ferroelectric orthorhombic hafnium(IV) oxide, Sr_Hf–Sr_Hf, charge 0, spin 1, about C1 symmetry, nucleus: O with 1 O at 2.07 Å, 2 Hf at 2.10 to 2.11 Å and 1 Sr at 2.32 Å, with the most spin
functional: HSE06
remark: the electron may be partly the host's own
isotropic ¹⁷O hyperfine constant A_iso: -29.4 MHz
uniaxial hyperfine constant b of the oxygen-17 nucleus (A∥ = a + 2b): -49.4 MHz
CQ(¹⁷O): -10.1 MHz
ηQ: 0.34
∫(ρ↑ − ρ↓) dV over the atom's Voronoi cell: 0.615 electrons
PAW-sphere s spin population of the atom: 0.011 electrons

alpha-aluminum(III) oxide in R3̄c, Au_Al defect, charge +1, spin 1/2, about C1 symmetry, nucleus: O with 3 Al at 1.86 to 2.00 Å and 1 Au at 1.97 Å, 1.97 Å from the atom with the most spin
functional: PBEsol on HSE06 geometries
isotropic ¹⁷O hyperfine constant A_iso: -10.4 MHz
uniaxial hyperfine constant b of the oxygen-17 nucleus (A∥ = a + 2b): -4.91 MHz
CQ(¹⁷O): -7.34 MHz
∫(ρ↑ − ρ↓) dV over the atom's Voronoi cell: 0.026 electrons